Calculated properties

At the PBEsol level, the RuWGe2(110) surface [Fm-3m] (thickness t = 4.3 Å) shows an E_surf of 1.2 J/m2. At the r2SCAN level, the Y3CBi(100) surface [P4/mbm] (thickness t = 10.3 Å) shows an E_surf of 1.0 J/m2. According to HSE06, the Cr4Mo3(110) surface [I4/mmm] (thickness t = 8.4 Å) (remark: doubtful: it includes the strain energy of another functional's geometry) has an E_surf of 3.3 J/m2. At the HSE06 level, the hexagonal GeO2(10-11) surface (thickness t = 6.9 Å) shows an E_surf of 1.3 J/m2. According to r2SCAN, the Sn2Si5C(010) surface [Cm] (thickness t = 7.7 Å) has an E_surf of 1.2 J/m2. According to HSE06, the Ga2NiSc(010) surface [Cmcm] (thickness t = 18.9 Å) (remark: doubtful: it includes the strain energy of another functional's geometry) has an E_surf of 1.5 J/m2. According to r2SCAN, the Cu3AsSe4(010) surface [Pmn21] (thickness t = 13.4 Å) has an E_surf of 0.3 J/m2. According to PBEsol, the IrSbS(100) surface [Pca21] (thickness t = 12.1 Å) has an E_surf of 1.4 J/m2. According to PBEsol, the ZnSrSb2(001) surface [Pnma] (thickness t = 11.0 Å) has an E_surf of 0.7 J/m2. At the LDA level, the AlLiTe2(110) surface [I-42d] (thickness t = 15.7 Å) (remark: doubtful: it includes the strain energy of another functional's geometry) shows an E_surf of 0.5 J/m2. According to r2SCAN, the (0001) surface of α-Ga2O3 [R-3c] (6.7 Å film) has an E_surf of 1.2 J/m2. At the MACE-MPA-0 (machine-learned potential) level, the AlCoRuHf(110) surface [F-43m] (thickness t = 6.5 Å) shows an E_surf of 2.0 J/m2. At the BLYP level, the (110) surface of HfRu2Ge [Fm-3m] (4.4 Å film) (remark: doubtful: it includes the strain energy of another functional's geometry) shows an E_surf of 1.3 J/m2. At the r2SCAN level, the Co2CsP2(100) surface [I4/mmm] (thickness t = 7.3 Å) shows an E_surf of 1.0 J/m2. At the r2SCAN+SOC level, the Sn2CaTe3(100) surface [Immm] (thickness t = 11.2 Å) (remark: doubtful: it includes the strain energy of another functional's geometry) shows an E_surf of 0.4 J/m2. At the r2SCAN level, the AlWV(11-20) surface [P3m1] (thickness t = 6.5 Å) shows an E_surf of 2.7 J/m2. At the HSE06 level, the RhMnP(010) surface [Pnma] (thickness t = 3.6 Å) (remark: doubtful: it includes the strain energy of another functional's geometry) shows an E_surf of 1.7 J/m2. According to PBEsol, the RuLa6Te5(100) surface [C2/m] (thickness t = 11.0 Å) has an E_surf of 0.9 J/m2. According to r2SCAN, the TlHf2C(10-10) surface [P63/mmc] (thickness t = 11.5 Å) has an E_surf of 2.4 J/m2. According to SevenNet-0 (machine-learned potential), the PtSnO4(100) surface [Cmmm] (thickness t = 13.1 Å) has an E_surf of 0.9 J/m2. At the SOGGA level, the Nb5Te4(110) surface [I4/m] (thickness t = 7.3 Å) (remark: doubtful: it includes the strain energy of another functional's geometry) shows an E_surf of 0.6 J/m2. According to HISS, the (101) surface of Ta3IrRh2 [P4/mmm] (11.0 Å film) (remark: doubtful: it includes the strain energy of another functional's geometry) has an E_surf of 2.9 J/m2. According to PBEsol, the SnSrS2(010) surface [Cm] (thickness t = 5.9 Å) has an E_surf of 0.3 J/m2. At the HSEsol level, the Ga3Ni2Ca3(010) surface [C2/m] (thickness t = 4.1 Å) (remark: doubtful: it includes the strain energy of another functional's geometry) shows an E_surf of 1.0 J/m2.